First-principles data

the reaction MoO2(acac)2* + O* → MoO2(acac)* + CH3C(O)2CHC(CH3)O* on Mo(110) (acac: acetylacetonate) was studied in RPBE//rev-vdW-DF2 (remark: the saddle has no imaginary mode on a rigid slab), where its reaction barrier referenced to the separately adsorbed reactants equals 1.69 eV. Within optB88-vdW//rev-vdW-DF2, the surface reaction CH3NC(CH3)NC(ads) + O(ads) → CH2NC(CH3)NC(ads) + OH(ads) on Ru(0001) (remark: the same calculation in rev-vdW-DF2 missed its lab check) is found to have a reaction barrier referenced to the separately adsorbed reactants of 1.43 eV. Within optB88-vdW//rev-vdW-DF2, the reaction Rh(acac)2* + O* → Rh(CH3C(O)CHC(CH2)O)(acac)* + OH* on Rh(211) (acac: acetylacetonate) (remark: the same calculation in rev-vdW-DF2 missed its lab check; the barrier may be too low, as DFT didn't follow the whole path) is found to have a reaction barrier referenced to the separately adsorbed reactants of 1.23 eV. the reaction Ir(Me-amd)(CO)2* + O* → Ir(CO)2* + CH3NC(CH3)(O)NCH3* on Ir(111) (Me-amd: N,N'-dimethylacetamidinate) was studied in r2SCAN+rVV10//rev-vdW-DF2 (remark: the same calculation in rev-vdW-DF2 missed its lab check; only an estimate, as no saddle converged; further bonds break past the saddle), where its reaction barrier referenced to the separately adsorbed reactants equals 1.51 eV.